DFT results

[r2SCAN+rVV10//rev-vdW-DF2] surface reaction MoO2Cl2_ads → MoO2Cl_ads + Cl_ads on Mo(110) with 5.3 × 10¹⁴ cm⁻² of preadsorbed H, surface cell area 1.12 nm² (remark: the same calculation in rev-vdW-DF2 missed its lab check on clean surfaces' barriers; it may split as it lands): ETS − EIS, with the adsorbed reactant as initial state = 0.43 eV
[RPBE + Boltzmann transport] intermetallic PtPb in P63/mmc (remark: the same calculation in r2SCAN missed its lab check): ρa(373 K), phonon-limited = 22.7 uOhm cm, phonon-limited electrical resistivity along c at 373 K = 43.3 uOhm cm, direction-averaged phonon-limited resistivity at 373 K = 27.0 uOhm cm
[LAK on r2SCAN geometries] am-InGaZnO4, O atom (neighbours Ga at 1.83 Å (which has 4 O), Zn at 1.89 Å (4 O), Zn at 2.20 Å (4 O), In at 2.30 Å (6 O); 2.82 Å from the defect) at an O vacancy holding two H (charge +1; as two H on metals; the missing O was bonded to 1 Ga and 2 Zn; nearest metals Zn at 1.7 Å, Zn at 2.6 Å, Ga at 3.5 Å, Zn at 3.5 Å and Zn at 3.5 Å) (remark: a learned potential made the glass; this form is never the stable one in HSE06): ¹⁷O isotropic hyperfine coupling constant = -25.2 MHz, oxygen-17 principal hyperfine parameter A of smallest magnitude = -17.7 MHz, principal value of A(¹⁷O) with the second-largest magnitude = -18.0 MHz, principal ¹⁷O HFCC (largest in magnitude) = -39.8 MHz
[HSE06 ΔSCF on r2SCAN geometries] amorphous In-Ga-Zn oxide (In:Ga:Zn = 2:1:3), O atom (neighbours Zn at 1.96 Å (which has 4 O), Zn at 1.98 Å (4 O), In at 2.08 Å (5 O), In at 2.51 Å (6 O)), defect-free, quenched sample 2 (remark: not checked against measurements; a learned potential made the glass): O 1s XPS binding energy shift vs. the mean over O atoms in the defect-free film = -0.19 eV